Relaxed structures from a DFT study of an N vacancy near the interface of pseudomorphic Al0.5Ga0.5N on GaN(0001)

They can include metastable forms and reference structures, such as a clean host or a free molecule. Learned potentials proposed many of the starting structures, and made any amorphous part.

A periodic cell (Al80Ga240N319, net moment 1 μB), relaxed in HSE06:
639
Lattice="12.7344 11.0283 0 -12.7344 11.0283 0 0 0 25.6158" pbc="T T T"
N 0.002 1.84 0.722
N -4.778 4.594 0.682
N -1.59 4.597 0.724
N 1.589 4.594 0.678
N 4.775 4.596 0.723
N -6.37 7.351 0.682
N -3.182 7.354 0.727
N -0.002 7.351 0.681
N 3.185 7.353 0.725
N 6.364 7.351 0.68
N -11.141 10.111 0.722
N -7.962 10.109 0.679
N -4.774 10.111 0.726
N -1.594 10.109 0.682
N 1.594 10.11 0.726
N 4.773 10.108 0.681
N 7.961 10.11 0.725
N 11.141 10.109 0.677
N -9.554 12.865 0.678
N -6.367 12.867 0.724
N -3.187 12.866 0.681
N 0.001 12.867 0.726
N 3.181 12.865 0.682
N 6.369 12.867 0.726
N 9.549 12.865 0.679
N -4.779 15.622 0.68
N -1.591 15.625 0.726
N 1.589 15.622 0.682
N 4.777 15.624 0.727
N -3.182 18.382 0.725
N -0.002 18.38 0.68
N 3.185 18.381 0.726
Ga -3.188 3.673 1.332
Ga 0.004 3.679 1.345
Ga 3.177 3.673 1.332
Ga -4.781 6.431 1.334
Ga -1.587 6.436 1.347
Ga 1.586 6.43 1.333
Ga 4.78 6.436 1.346
Ga -9.547 9.193 1.346
Ga -6.373 9.188 1.333
Ga -3.18 9.194 1.348
Ga -0.005 9.188 1.334
Ga 3.188 9.193 1.347
Ga 6.362 9.187 1.333
Ga 9.557 9.194 1.345
Ga -11.139 11.95 1.345
Ga -7.966 11.945 1.333
Ga -1.598 11.945 1.334
Ga 4.77 11.944 1.334
Ga 7.965 11.95 1.346
Ga 11.138 11.944 1.331
Ga -4.772 11.951 1.347
Ga 1.596 11.95 1.348
Ga -6.364 14.707 1.346
Ga -3.19 14.702 1.333
Ga 0.004 14.707 1.347
Ga 3.178 14.701 1.334
Ga 6.372 14.707 1.348
Ga -4.781 17.459 1.333
Ga -1.587 17.465 1.346
Ga 1.586 17.459 1.333
Ga 4.78 17.464 1.347
Ga -0.005 20.216 1.331
N -3.186 3.675 3.295
N 0.001 3.677 3.302
N 3.181 3.675 3.294
N -4.778 6.432 3.296
N -1.591 6.434 3.303
N 1.589 6.432 3.295
N 4.776 6.434 3.303
N -9.55 9.192 3.302
N -6.37 9.19 3.295
N -3.183 9.192 3.304
N -0.003 9.189 3.296
N 3.185 9.191 3.303
N 6.365 9.189 3.295
N 9.552 9.191 3.302
N -11.142 11.948 3.302
N -7.962 11.947 3.295
N -4.775 11.949 3.303
N -1.595 11.947 3.296
N 1.593 11.948 3.304
N 4.773 11.946 3.295
N 7.961 11.948 3.303
N 11.14 11.946 3.294
N -6.367 14.705 3.302
N -3.187 14.704 3.295
N 0.001 14.706 3.304
N 3.181 14.703 3.296
N 6.368 14.705 3.304
N -4.778 17.46 3.295
N -1.591 17.463 3.303
N 1.589 17.461 3.295
N 4.776 17.463 3.304
N -0.002 20.218 3.294
Ga -0.002 1.838 3.93
Ga -4.775 4.596 3.933
Ga -1.593 4.595 3.93
Ga 1.592 4.596 3.934
Ga 4.773 4.594 3.93
Ga -6.367 7.353 3.934
Ga -3.185 7.352 3.93
Ga 0 7.353 3.934
Ga 3.182 7.351 3.93
Ga 6.367 7.352 3.934
Ga -11.144 10.109 3.93
Ga -7.959 10.11 3.934
Ga -4.778 10.109 3.931
Ga -1.592 10.11 3.934
Ga 1.59 10.109 3.931
Ga 4.776 10.11 3.934
Ga 7.958 10.108 3.93
Ga 11.143 10.11 3.933
Ga -9.551 12.867 3.934
Ga -6.37 12.866 3.931
Ga -3.184 12.867 3.934
Ga -0.002 12.866 3.931
Ga 3.184 12.867 3.934
Ga 6.366 12.865 3.93
Ga 9.551 12.867 3.933
Ga -4.776 15.624 3.934
Ga -1.594 15.623 3.93
Ga 1.592 15.624 3.934
Ga 4.774 15.623 3.931
Ga -3.185 18.38 3.93
Ga 0 18.381 3.933
Ga 3.182 18.38 3.93
N -0.001 1.838 5.891
N -4.776 4.595 5.892
N -1.593 4.595 5.89
N 1.591 4.595 5.893
N 4.774 4.595 5.891
N -6.368 7.353 5.893
N -3.185 7.352 5.891
N -0.001 7.352 5.892
N 3.182 7.352 5.891
N 6.366 7.352 5.892
N -11.144 10.109 5.891
N -7.96 10.11 5.893
N -4.777 10.11 5.891
N -1.593 10.11 5.893
N 1.59 10.109 5.891
N 4.775 10.109 5.892
N 7.958 10.109 5.89
N 11.142 10.11 5.892
N -9.552 12.867 5.893
N -6.369 12.866 5.891
N -3.185 12.867 5.893
N -0.002 12.866 5.891
N 3.183 12.866 5.892
N 6.366 12.866 5.89
N 9.55 12.866 5.892
N -4.777 15.623 5.893
N -1.594 15.623 5.891
N 1.591 15.624 5.892
N 4.774 15.623 5.891
N -3.185 18.38 5.89
N -0.001 18.381 5.892
N 3.182 18.381 5.891
Ga -3.184 3.676 6.524
Ga -0.002 3.676 6.525
Ga 3.183 3.676 6.526
Ga -4.776 6.434 6.524
Ga -1.593 6.433 6.524
Ga 1.591 6.433 6.525
Ga 4.774 6.433 6.525
Ga -9.553 9.19 6.525
Ga -6.369 9.191 6.525
Ga -3.186 9.19 6.524
Ga -0.001 9.191 6.524
Ga 3.182 9.19 6.524
Ga 6.366 9.19 6.525
Ga 9.549 9.19 6.524
Ga -11.144 11.947 6.525
Ga -7.96 11.948 6.526
Ga -4.778 11.948 6.525
Ga -1.593 11.948 6.525
Ga 1.59 11.947 6.524
Ga 4.775 11.947 6.524
Ga 7.958 11.947 6.524
Ga 11.142 11.947 6.525
Ga -6.369 14.704 6.526
Ga -3.185 14.705 6.525
Ga -0.002 14.704 6.524
Ga 3.183 14.705 6.524
Ga 6.366 14.704 6.524
Ga -4.776 17.462 6.525
Ga -1.593 17.461 6.524
Ga 1.591 17.462 6.525
Ga 4.773 17.461 6.524
Ga -0.001 20.219 6.525
N -3.185 3.676 8.482
N -0.002 3.676 8.486
N 3.182 3.676 8.484
N -4.777 6.434 8.482
N -1.594 6.433 8.485
N 1.591 6.433 8.483
N 4.774 6.432 8.486
N -9.553 9.191 8.486
N -6.37 9.191 8.484
N -3.186 9.191 8.485
N -0.001 9.191 8.482
N 3.182 9.19 8.485
N 6.366 9.19 8.483
N 9.549 9.19 8.485
N -11.145 11.947 8.486
N -7.961 11.948 8.485
N -4.778 11.948 8.486
N -1.594 11.948 8.483
N 1.59 11.947 8.485
N 4.774 11.947 8.482
N 7.957 11.947 8.485
N 11.142 11.947 8.483
N -6.37 14.704 8.487
N -3.185 14.705 8.483
N -0.002 14.704 8.485
N 3.182 14.704 8.482
N 6.365 14.704 8.484
N -4.777 17.461 8.483
N -1.594 17.461 8.485
N 1.59 17.462 8.483
N 4.773 17.461 8.485
N -0.001 20.219 8.483
Ga -0.003 1.837 9.12
Ga -4.776 4.596 9.114
Ga -1.595 4.595 9.118
Ga 1.592 4.595 9.118
Ga 4.772 4.594 9.121
Ga -6.368 7.353 9.115
Ga -3.187 7.352 9.117
Ga -0.001 7.353 9.115
Ga 3.181 7.351 9.119
Ga 6.367 7.353 9.116
Ga -11.146 10.109 9.12
Ga -7.96 10.111 9.118
Ga -4.779 10.109 9.118
Ga -1.593 10.11 9.115
Ga 1.589 10.109 9.118
Ga 4.775 10.11 9.116
Ga 7.957 10.108 9.118
Ga 11.142 10.11 9.116
Ga -9.552 12.867 9.118
Ga -6.371 12.866 9.121
Ga -3.185 12.867 9.116
Ga -0.003 12.866 9.118
Ga 3.183 12.867 9.115
Ga 6.365 12.865 9.118
Ga 9.55 12.867 9.115
Ga -4.776 15.624 9.117
Ga -1.595 15.623 9.118
Ga 1.591 15.624 9.115
Ga 4.773 15.622 9.117
Ga -3.186 18.38 9.119
Ga -0.001 18.381 9.116
Ga 3.181 18.38 9.119
N -0.004 1.837 11.081
N -4.776 4.597 11.072
N -1.596 4.594 11.079
N 1.593 4.596 11.077
N 4.769 4.592 11.083
N -6.367 7.354 11.072
N -3.188 7.352 11.078
N 0.001 7.354 11.072
N 3.179 7.351 11.079
N 6.367 7.353 11.074
N -11.147 10.109 11.082
N -7.96 10.112 11.078
N -4.78 10.109 11.079
N -1.592 10.111 11.073
N 1.588 10.108 11.079
N 4.776 10.11 11.073
N 7.955 10.107 11.079
N 11.143 10.11 11.074
N -9.552 12.867 11.077
N -6.374 12.864 11.083
N -3.184 12.868 11.074
N -0.005 12.865 11.079
N 3.184 12.867 11.073
N 6.363 12.864 11.078
N 9.551 12.867 11.073
N -4.776 15.624 11.075
N -1.596 15.622 11.079
N 1.592 15.624 11.072
N 4.771 15.622 11.078
N -3.188 18.379 11.079
N 0 18.382 11.074
N 3.179 18.38 11.08
Ga -3.189 3.675 11.715
Ga -0.001 3.678 11.706
Ga 3.179 3.673 11.722
Ga -4.78 6.432 11.715
Ga -1.592 6.436 11.704
Ga 1.587 6.433 11.716
Ga 4.775 6.434 11.707
Ga -9.552 9.191 11.708
Ga -6.371 9.189 11.716
Ga -3.184 9.192 11.704
Ga -0.004 9.189 11.716
Ga 3.184 9.191 11.705
Ga 6.363 9.189 11.717
Ga 9.551 9.191 11.706
Ga -11.144 11.948 11.709
Ga -7.966 11.947 11.722
Ga -4.776 11.949 11.706
Ga -1.596 11.946 11.716
Ga 1.592 11.948 11.705
Ga 4.771 11.946 11.716
Ga 7.959 11.948 11.705
Ga 11.137 11.946 11.716
Ga -6.368 14.706 11.707
Ga -3.188 14.703 11.717
Ga 0 14.705 11.705
Ga 3.179 14.703 11.715
Ga 6.367 14.705 11.704
Ga -4.779 17.46 11.717
Ga -1.592 17.463 11.706
Ga 1.587 17.459 11.716
Ga 4.776 17.462 11.704
Ga -0.004 20.217 11.718
N -3.217 3.659 13.681
N 0.028 3.695 13.662
N 3.15 3.653 13.695
N -4.808 6.416 13.682
N 1.56 6.417 13.684
N 4.804 6.45 13.662
N -1.563 6.454 13.658
N -9.524 9.209 13.665
N -6.4 9.174 13.684
N -3.155 9.21 13.659
N -0.032 9.174 13.683
N 3.213 9.208 13.66
N 6.336 9.172 13.684
N 9.582 9.208 13.661
N -7.998 11.932 13.695
N -1.624 11.931 13.684
N 4.744 11.929 13.683
N 11.11 11.93 13.684
N -11.117 11.965 13.668
N -4.748 11.967 13.661
N 1.621 11.965 13.66
N 7.989 11.964 13.66
N -6.339 14.723 13.663
N -3.216 14.688 13.685
N 0.029 14.722 13.66
N 3.152 14.686 13.682
N 6.396 14.721 13.659
N -4.806 17.444 13.685
N 1.559 17.443 13.683
N -1.562 17.48 13.661
N 4.805 17.478 13.658
N -0.03 20.202 13.687
Ga -0.003 1.841 14.277
Al -4.779 4.595 14.264
Ga -1.595 4.6 14.276
Al 1.587 4.597 14.266
Ga 4.775 4.596 14.281
Al -6.37 7.351 14.265
Ga -3.184 7.356 14.277
Al -0.003 7.353 14.265
Ga 3.184 7.355 14.279
Al 6.365 7.351 14.266
Ga -11.143 10.111 14.283
Al -7.962 10.107 14.267
Ga -4.775 10.111 14.278
Al -1.595 10.11 14.265
Ga 1.593 10.111 14.278
Al 4.774 10.109 14.265
Ga 7.961 10.111 14.28
Al 11.141 10.109 14.268
Al -9.563 12.861 14.281
Ga -6.368 12.869 14.281
Al -3.187 12.867 14.265
Ga 0.001 12.868 14.278
Al 3.181 12.865 14.265
Ga 6.369 12.867 14.278
Al 9.547 12.867 14.265
Al -4.778 15.623 14.266
Ga -1.59 15.626 14.279
Al 1.589 15.622 14.265
Ga 4.777 15.623 14.277
Ga -3.181 18.382 14.28
Al -0.001 18.38 14.267
Ga 3.184 18.378 14.277
N 0.024 1.859 16.244
N -4.811 4.578 16.16
N -1.571 4.619 16.23
N 1.557 4.581 16.161
N 4.799 4.609 16.24
N -6.401 7.333 16.161
N -0.034 7.336 16.161
N 6.334 7.333 16.163
N -3.159 7.374 16.234
N 3.212 7.37 16.237
N -7.99 10.089 16.161
N -4.748 10.129 16.236
N -1.625 10.093 16.161
N 1.621 10.126 16.236
N 4.744 10.09 16.161
N 7.99 10.126 16.238
N 11.114 10.093 16.163
N -9.603 12.839 16.202
N -3.218 12.85 16.162
N 3.151 12.846 16.161
N -6.345 12.883 16.239
N 0.028 12.883 16.236
N 6.397 12.881 16.236
N 9.518 12.851 16.161
N -4.81 15.605 16.163
N -1.563 15.642 16.238
N 1.559 15.603 16.161
N 4.804 15.636 16.234
N -3.153 18.398 16.238
N -0.029 18.364 16.163
N 3.212 18.391 16.231
N -11.114 10.133 16.255
Ga -3.196 3.675 16.806
Al -0.003 3.698 16.804
Ga 3.165 3.678 16.811
Ga -4.786 6.429 16.805
Al -1.591 6.443 16.801
Ga 1.581 6.434 16.807
Al 4.78 6.437 16.802
Al -9.535 9.182 16.807
Ga -6.374 9.183 16.807
Al -3.18 9.197 16.8
Ga -0.01 9.188 16.805
Al 3.19 9.195 16.801
Ga 6.36 9.185 16.806
Al 9.56 9.195 16.804
Al -11.161 11.949 16.819
Ga -7.967 11.933 16.809
Ga -1.602 11.943 16.805
Ga 4.767 11.942 16.805
Ga 11.126 11.943 16.813
Al -4.772 11.952 16.801
Al 1.597 11.951 16.801
Al 7.965 11.951 16.802
Al -6.364 14.708 16.802
Ga -3.193 14.701 16.806
Al 0.005 14.707 16.801
Ga 3.174 14.698 16.805
Al 6.372 14.706 16.8
Ga -4.783 17.458 16.806
Al -1.584 17.467 16.803
Ga 1.584 17.453 16.807
Al 4.782 17.459 16.801
Ga -0.01 20.212 16.817
N 0.001 3.775 18.686
N -1.569 6.477 18.694
N 4.81 6.451 18.696
N -9.462 9.141 18.688
N -3.15 9.219 18.694
N 3.221 9.213 18.695
N 9.6 9.217 18.697
N -4.742 11.971 18.695
N 1.626 11.967 18.695
N 8.002 11.968 18.696
N -6.334 14.726 18.696
N 0.033 14.723 18.695
N 6.404 14.717 18.694
N -1.549 17.489 18.697
N 4.823 17.458 18.695
N 3.142 3.645 18.766
N -3.221 3.664 18.764
N -4.806 6.416 18.764
N 1.565 6.425 18.765
N -6.388 9.171 18.765
N -0.03 9.177 18.764
N 6.341 9.173 18.765
N -7.994 11.925 18.764
N -1.624 11.932 18.764
N 4.747 11.929 18.765
N 11.13 11.944 18.766
N -3.214 14.69 18.765
N 3.152 14.682 18.765
N -4.802 17.447 18.765
N 1.563 17.434 18.765
N -0.001 20.219 18.77
Ga 0.078 1.891 19.279
Al -4.784 4.593 19.334
Ga -1.606 4.629 19.338
Al 1.575 4.601 19.332
Ga 4.783 4.598 19.335
Al -6.372 7.345 19.333
Al 6.364 7.349 19.334
Ga -3.182 7.37 19.335
Al -0.008 7.355 19.332
Ga 3.193 7.362 19.335
Al -7.961 10.092 19.333
Ga -4.765 10.118 19.335
Al -1.597 10.109 19.334
Ga 1.602 10.116 19.334
Al 4.774 10.107 19.334
Ga 7.978 10.116 19.334
Al 11.162 10.12 19.334
Ga -11.044 10.156 19.297
Al -9.565 12.846 19.332
Ga -6.357 12.875 19.335
Al -3.188 12.867 19.333
Ga 0.008 12.871 19.334
Al 3.18 12.861 19.334
Ga 6.382 12.868 19.334
Al 9.557 12.87 19.334
Al -4.779 15.624 19.334
Ga -1.58 15.633 19.334
Al 1.586 15.615 19.334
Ga 4.789 15.615 19.335
Ga -3.167 18.391 19.334
Al 0.01 18.388 19.334
Ga 3.205 18.351 19.339
N -4.812 4.576 21.227
N 1.554 4.58 21.223
N -6.403 7.331 21.227
N -0.036 7.335 21.226
N 6.332 7.331 21.226
N -7.992 10.085 21.224
N -1.627 10.091 21.226
N 4.742 10.089 21.226
N 11.112 10.091 21.225
N -9.601 12.837 21.21
N -3.22 12.848 21.226
N 3.149 12.844 21.227
N 9.517 12.849 21.225
N -4.812 15.603 21.226
N 1.557 15.6 21.227
N -0.032 18.359 21.226
N 0.035 1.86 21.276
N -1.568 4.62 21.299
N 4.801 4.61 21.294
N -3.156 7.374 21.297
N 3.215 7.371 21.296
N -11.106 10.124 21.289
N -4.745 10.129 21.297
N 1.623 10.127 21.296
N 7.992 10.127 21.295
N -6.342 12.883 21.294
N 0.03 12.883 21.296
N 6.4 12.882 21.296
N -1.561 15.641 21.295
N 4.807 15.636 21.297
N -3.151 18.399 21.295
N 3.217 18.388 21.3
Ga 11.139 11.947 21.849
Ga -3.195 3.672 21.865
Al 0.001 3.681 21.856
Ga 3.164 3.671 21.856
Ga -4.786 6.428 21.865
Al -1.589 6.441 21.867
Ga 1.58 6.431 21.863
Al 4.78 6.436 21.864
Al -9.544 9.187 21.861
Ga -6.375 9.182 21.864
Al -3.179 9.196 21.867
Ga -0.01 9.187 21.864
Al 3.19 9.194 21.866
Ga 6.36 9.185 21.863
Al 9.561 9.195 21.863
Al -11.149 11.943 21.858
Ga -7.973 11.934 21.857
Ga -1.603 11.943 21.864
Ga 4.767 11.941 21.864
Al -4.772 11.951 21.865
Al 1.597 11.95 21.866
Al 7.968 11.95 21.864
Al -6.364 14.707 21.865
Ga -3.194 14.7 21.863
Al 0.005 14.707 21.866
Ga 3.174 14.696 21.865
Al 6.374 14.705 21.867
Ga -4.784 17.457 21.863
Al -1.584 17.466 21.864
Ga 1.583 17.453 21.866
Al 4.783 17.459 21.868
Ga -0.003 20.214 21.853
N -3.218 3.657 23.823
N 0.034 3.697 23.754
N 3.148 3.654 23.815
N -4.809 6.414 23.824
N 1.557 6.415 23.822
N -1.557 6.456 23.762
N 4.81 6.453 23.759
N -9.515 9.208 23.758
N -6.401 9.171 23.823
N -3.149 9.213 23.762
N -0.034 9.172 23.823
N 3.219 9.211 23.761
N 6.334 9.17 23.822
N 9.587 9.211 23.759
N -7.997 11.928 23.816
N -1.627 11.929 23.823
N 4.742 11.927 23.823
N 11.11 11.929 23.814
N -11.109 11.967 23.754
N -4.742 11.969 23.76
N 1.627 11.968 23.761
N 7.995 11.967 23.76
N -6.333 14.725 23.759
N -3.218 14.686 23.822
N 0.035 14.724 23.761
N 3.15 14.684 23.824
N 6.403 14.724 23.762
N -4.809 17.442 23.822
N 1.558 17.44 23.824
N -1.556 17.482 23.759
N 4.812 17.479 23.763
N -0.033 20.199 23.817
Ga 0.004 1.842 24.384
Al -4.779 4.593 24.399
Ga -1.587 4.599 24.387
Al 1.586 4.593 24.393
Ga 4.778 4.597 24.386
Al -6.371 7.35 24.399
Al 6.364 7.35 24.397
Ga -3.179 7.357 24.39
Al -0.004 7.351 24.398
Ga 3.189 7.355 24.388
Ga -11.137 10.111 24.384
Al -7.964 10.106 24.395
Ga -4.771 10.113 24.389
Al -1.596 10.108 24.398
Ga 1.597 10.113 24.389
Al 4.773 10.107 24.398
Ga 7.966 10.112 24.387
Al 11.141 10.109 24.391
Al -9.558 12.863 24.394
Ga -6.365 12.87 24.387
Al -3.188 12.865 24.398
Ga 0.005 12.87 24.389
Al 3.18 12.864 24.398
Ga 6.374 12.868 24.389
Al 9.549 12.864 24.394
Al -4.78 15.622 24.397
Ga -1.587 15.627 24.389
Al 1.588 15.62 24.398
Ga 4.781 15.625 24.39
Ga -3.177 18.384 24.387
Al -0.003 18.379 24.395
Ga 3.19 18.382 24.388
